crystal; space group; system; functional; result
MgZn2O3; Imm2; -0.8% biaxial strain in the (001) plane; PET-OMAD-S (machine-learned potential); "E_strain 0.509 meV per atom; mean in-plane normal stress in the tension-positive convention -0.864 GPa"
SnGe2N4; #160; -; WC; E_form -0.1 eV atom⁻¹